DFT results

According to optB88-vdW//r2SCAN+rVV10, an inhibitor layer of methoxytrimethylsilane (bound by SiMe3(OMe) → SiC4H11O* + ½ H2) on W(110) (clean surface) (simulation cell cross-section 1.48 nm²) (remark: r2SCAN+rVV10 missed its lab check on layers' densities and losses) has a differential reaction energy per molecule between coverages of 0 and 0.7 nm⁻² of -1.07 eV and a differential reaction energy per molecule between coverages of 0.7 and 1.3 nm⁻² of -1.05 eV.
According to rev-vdW-DF2//r2SCAN+rVV10, an inhibitor layer of isopropanol (bound by iPrOH + OH* → C3H7O* + H2O) on a-Al₂O₃ with an OH site density of 7.2 sites/nm² (simulation cell cross-section 1.11 nm²) (remark: r2SCAN+rVV10 missed its lab check on layers' densities and losses; one patch of a glass that a learned potential made; the slab has a lower form) has a differential reaction energy per molecule between coverages of 0 and 0.9 nm⁻² of -0.28 eV, a differential reaction energy per molecule between coverages of 0.9 and 1.8 nm⁻² of -0.18 eV, a differential reaction energy per molecule between coverages of 1.8 and 2.7 nm⁻² of -0.24 eV, a differential reaction energy per molecule between coverages of 2.7 and 3.6 nm⁻² of -0.13 eV and a differential reaction energy per molecule between coverages of 3.6 and 4.5 nm⁻² of 0.54 eV.